First-principles data

DFT-r2SCAN gives the dilute limit of K doping in Nb₂C (niobium subcarbide) [#164] a heat of solution of K on Nb's site of 6.48 eV, a heat of solution of K on Nb's site at saturation of 6.48 eV, a change of volume by one atom of K on Nb's site of 6.3 Å³ and a binding energy of K on Nb's site with a vacancy of 1.12 eV.